| Crystal | Symmetry | Theory | (1/ρ)(dρ/dT) at room temperature [% per K] | ρ(77 K) [uOhm cm] | Lowest 8 nm nanowire resistivity among the three axes at room temperature [uOhm cm] | Current-weighted carrier mean free path ℓ (300 K) [nm] | Drude momentum relaxation time at room temperature [fs] | Wiedemann–Franz estimate of κe at room temperature [W/(m·K)] |
|---|---|---|---|---|---|---|---|---|
| Hf4C3N | Pm-3m, #221 | PBEsol + SOC | 0.49 | 1.2 | 26 | 12 | 14 | 53 |
| Y2Ni2Sn | Immm, #71 | r2SCAN | 0.35 | 6.9 | 42 | 4.7 | 9.9 | 20 |
| Heusler ScPd2Sn | - | PBEsol + SOC | 0.34 | 12 | 70 | 3.1 | 4.8 | 14 |
| η2-CuAl | C2/m, #12 | r2SCAN | 0.39 | 0.56 | 17 | 27 | 22 | 150 |
| LaPtSi2 | Cmcm | PBEsol + SOC | 0.38 | 3.2 | 32 | 8.1 | 12 | 31 |
| WPt2 | Immm, #71 | r2SCAN | 0.35 | 2.9 | 13 | 6.5 | 8.2 | 45 |
| LaRh2Ge2 | I4/mmm, #139 | r2SCAN | 0.36 | 3.7 | 21 | 8.5 | 14 | 33 |
| Ta3Ga2 | P4/mbm | r2SCAN | 0.36 | 2.9 | 23 | 11 | 18 | 42 |
| H-phase Ti2AlN | - | r2SCAN | 0.46 | 0.96 | 29 | 8.3 | 18 | 41 |
| CaPdIn4 | Cmcm, #63 | r2SCAN | 0.34 | 3.3 | 27 | 11 | 11 | 46 |
| BaIrP | P213, #198 | PBEsol + SOC | 0.38 | 12 | 120 | 5.6 | 13 | 9.0 |
| ThCoGa | P-62m, #189 | r2SCAN | 0.35 | 11 | 49 | 3.1 | 8.5 | 13 |
| YV6Ge6 | P6/mmm, #191 | r2SCAN | 0.39 | 4.0 | 48 | 10 | 25 | 21 |
| La2RhIrB2N2 | P-4m2 | r2SCAN | 0.43 | 2.2 | 50 | 14 | 19 | 38 |
| Li3Hg | Fm-3m, #225 | r2SCAN | 0.36 | 4.0 | 32 | 5.2 | 5.1 | 36 |
| RuB2 | Pmmn | r2SCAN | 0.42 | 2.8 | 40 | 8.9 | 13 | 26 |
| Ir2ZnB2 | I4/mmm | PBEsol + SOC | 0.40 | 2.4 | 33 | 31 | 55 | 50 |
| LiCaSn | P-6m2, #187 | PBEsol + SOC | 0.36 | 11 | 96 | 6.7 | 14 | 12 |
| ε-zirconium dihydride | - | r2SCAN | 0.40 | 2.5 | 37 | 14 | 23 | 48 |
| La5Ru3Ga2 | I213, #199 | r2SCAN | 0.34 | 51 | 270 | 1.4 | 4.9 | 3.1 |
| In4Sb3Se | I-42m, #121 | PBEsol + SOC | 0.34 | 12 | 84 | 7.4 | 11 | 14 |
| BaNi2Si | Pmmn | r2SCAN | 0.37 | 2.9 | 18 | 11 | 20 | 40 |
| ScAg2 | I4/mmm, #139 | r2SCAN | 0.36 | 1.6 | 23 | 19 | 27 | 79 |
| ThCu2Si2 | I4/mmm, #139 | r2SCAN | 0.37 | 4.1 | 46 | 9.7 | 14 | 29 |